DFT results

crystal	symmetry	theory	magnetic moment [μB per atom]
chalcopyrite cadmium silicon diarsenide	-	HSE06+D3	0.00
Cs₂CdHfS₄	Fddd, #70	r²SCAN+rVV10	0.00
Ta₆Au₅C₄	P3m1, #156	r2SCAN	0.00
MgSi4C4O	R3m	r²SCAN+rVV10	0.00
Ba₂Be₂O₃Te	R32, #155	HSE06	0.00
Bi2Sb2F15	P1	HSEsol	0.00
LaZnSnO	P4/nmm, #129	PBEsol	0.00
CsYSc₄Zr₂N₈	P6₃/mmc, #194	r2SCAN	0.00
CaAg2Te2	P-3m1	r²SCAN+rVV10	0.00
Rb2SrTaO3F3	R3m	r2SCAN	0.00
CuThNS	R3̄m, #166	r2SCAN	0.00
BaPbAlTaO₆	F4̄3m, #216	r2SCAN	0.00
SrLa₂UO₇	Cmcm, #63	PBE0	0.00
NaYNiGa₃	I4̄m2, #119	r2SCAN	0.00
Ca₄Lu₂O₇	P1̄, #2	r2SCAN	0.00
IrO2	P42/mnm	r2SCAN	0.00